BiSiTe₃ [R3̄, No. 148] by r2SCAN+rVV10 => bismuth phonon band centre 70 cm^-1, silicon phonon band centre 326 cm^-1, tellurium phonon band centre 95 cm^-1
BaP3 [C2/m] by DFT (r2SCAN) => barium phonon band centre 84 cm^-1, phosphorus phonon band centre 266 cm^-1
MgCoFe₄O₈ [R3m, No. 160] by r2SCAN+U => magnesium phonon band centre 346 cm^-1, cobalt phonon band centre 215 cm^-1, iron phonon band centre 253 cm^-1, oxygen phonon band centre 443 cm^-1
Cs2K2RuO4 [C2/m] by DFT (r2SCAN) => cesium phonon band centre 72 cm^-1, potassium phonon band centre 132 cm^-1, ruthenium phonon band centre 199 cm^-1, oxygen phonon band centre 348 cm^-1
Mn₂Hf₃S₈ [C2/m, No. 12] by DFT (r2SCAN) => manganese phonon band centre 146 cm^-1, hafnium phonon band centre 110 cm^-1, sulfur phonon band centre 248 cm^-1
Cu₆MnTaSe₈ [F4̄3m, No. 216] by DFT (r2SCAN) => phonon band center 153 cm^-1, Debye temperature Θ_D based on the mean phonon frequency ⟨ω⟩ 294 K, widest gap in the phonon density of states 50 cm^-1, zero-point energy 28.5 meV atom⁻¹, specific heat c_v at 298 K 0.303 kJ/(kg K)
LiUO2(AsO4)·4H2O [P4/n] by r2SCAN+rVV10 => lithium phonon band centre 413 cm^-1, uranium phonon band centre 143 cm^-1, hydrogen phonon band centre 1689 cm^-1, arsenic phonon band centre 329 cm^-1, oxygen phonon band centre 411 cm^-1
Ni₂Te₃O₈ [C2/c, No. 15] by r2SCAN+U => nickel phonon band centre 215 cm^-1, tellurium phonon band centre 183 cm^-1, oxygen phonon band centre 434 cm^-1
C₁₂H₈FeMoN₂O₄ [P2₁/m, No. 11] by r2SCAN+rVV10 => nitrogen phonon band centre 739 cm^-1, hydrogen phonon band centre 1653 cm^-1, iron phonon band centre 223 cm^-1, molybdenum phonon band centre 293 cm^-1, carbon phonon band centre 873 cm^-1, oxygen phonon band centre 400 cm^-1
YAg₃Sc₂Se₆ [C2/m, No. 12] by DFT (r2SCAN) => silver phonon band centre 48 cm^-1, yttrium phonon band centre 130 cm^-1, scandium phonon band centre 174 cm^-1, selenium phonon band centre 129 cm^-1
SrNi4O8 [R-3m] by r2SCAN+U => strontium phonon band centre 124 cm^-1, nickel phonon band centre 339 cm^-1, oxygen phonon band centre 494 cm^-1
La(SeO₄)F [C2/m, No. 12] by DFT (r2SCAN) => lanthanum phonon band centre 136 cm^-1, selenium phonon band centre 344 cm^-1, oxygen phonon band centre 429 cm^-1, fluorine phonon band centre 243 cm^-1
PbNiIO₆ [P312, No. 149] by DFT (r2SCAN) => lead phonon band centre 68 cm^-1, nickel phonon band centre 295 cm^-1, iodine phonon band centre 259 cm^-1, oxygen phonon band centre 435 cm^-1
cubic Hf₃N₄ by DFT (r2SCAN) => hafnium phonon band centre 154 cm^-1, nitrogen phonon band centre 519 cm^-1
C₁₂H₁₂N₂O₆ [P1̄, No. 2] by r2SCAN+rVV10 => carbon phonon band centre 880 cm^-1, hydrogen phonon band centre 1674 cm^-1, oxygen phonon band centre 492 cm^-1, nitrogen phonon band centre 777 cm^-1
Na₂Zn(OH)₄ [P2₁/c, No. 14] by DFT (r2SCAN) => sodium phonon band centre 192 cm^-1, zinc phonon band centre 177 cm^-1, oxygen phonon band centre 362 cm^-1, hydrogen phonon band centre 1662 cm^-1